hybrid DFT (HSE06) run on rutile SnO2, vacancy–fluorine complex (VO–FO), in the lowest form on its migration path (remark: the pair may not be bound; a rival form or path lies close; not checked against measurements) finished: relaxation volume ΔV_rel of the +3 charge state, Fermi energy at the valence band edge = 2.5 Å³, relaxation volume for q = +3, E_F at the CBM = 29.0 Å³